Computed values

the P21/c monoclinic phase of ZrO₂ with Cr dopants at 6.25% of cation sites and charge-neutralizing O vacancies at 1.56% of sites (0 GPa, Zr₃₀Cr₂O₆₃ quasirandom supercell, single configuration) was studied in r²SCAN+rVV10, where its mean Bader charge of Cr equals 1.87 e, its mean Bader charge of Zr equals 2.68 e and its mean Bader charge of O equals -1.34 e.